DFT results

Formula; Case; Functional; Remark; Result
β-Si3N4(0001) with 6.0 NH2 and 6.0 NH per nm²; "C atom (in C4H13N2Si; bonded to 2 H, N and C; one of 2 alike) of the adsorbed product of the step N-SiH2(NEt2)* + NH2 → N-SiH(NH2)(NEt2)* + H (earlier: SiH2(NEt2)2 binds at N-H and loses NEt2 as HNEt2), coverage 0.67 per nm²"; r2SCAN+rVV10; the product may have lower forms; "shortest bond length C-H 1.09 Å; longest bond length C-H 1.10 Å; bond length C-N 1.46 Å; bond length C-C 1.53 Å; height above the adsorbate-free surface's top heavy atom 2.6 Å"
bare W(110) surface; "C atom (bonded to 2 H and C, and to 3 W of the surface; one of 2 alike) of intact adsorbed (2,4-dimethylpentadienyl)(ethylcyclopentadienyl)ruthenium, θ = 0.88 nm⁻²"; r2SCAN+rVV10; partly dissociated, with a bond stretched by over 18%; "shortest bond length C-H 1.11 Å; longest bond length C-H 1.12 Å; bond length C-C 1.52 Å; shortest bond length C-W (to the surface) 2.25 Å; longest bond length C-W (to the surface) 2.54 Å; height above the adsorbate-free surface's top heavy atom 1.8 Å"
amorphous InGaZnO₄ with 6.9 OH groups/nm²; "C atom (bonded to 3 H and N; one of 6 alike) of intact adsorbed In(NMe2)3, θ = 0.86 nm⁻²"; r2SCAN+rVV10; "one small patch, and a learned potential made the glass; the surface is metastable, as it has a lower form"; "shortest bond length C-H 1.09 Å; longest bond length C-H 1.10 Å; bond length C-N 1.47 Å; height above the adsorbate-free surface's top heavy atom 0.1 Å"
clean m-ZrO₂(1̄11); "C atom (bonded to 3 H and C; 1.8 Å above the adsorbate-free surface's top heavy atom) of intact adsorbed GaEt3, θ = 0.75 nm⁻²"; r2SCAN+rVV10; -; "shortest bond length C-H 1.09 Å; longest bond length C-H 1.10 Å; bond length C-C 1.53 Å"